Calculated properties

Ti$_{2}$CS MAX phase (r2SCAN structure) was studied in LAK + Boltzmann transport with a constant mean free path (remark: the same calculation in r2SCAN missed its lab check), where its ordinary low-field Hall coefficient R$_{H}$ for B ∥ a at 295 K (negative for electrons) equals -20.9 ×10⁻¹⁰ m³/C, its low-field ordinary Hall coeff. (295 K, B ∥ c, n-type negative) equals -7.48 ×10⁻¹⁰ m³/C and its orientationally averaged weak-field ordinary Hall coefficient at 295 K equals -16.4 ×10⁻¹⁰ m³/C.